Q: What does HSE06 give for RbFeIrAs2 (space group I-4m2)?
A: The highest spin moment of any atom is 3.182 Bohr magnetons.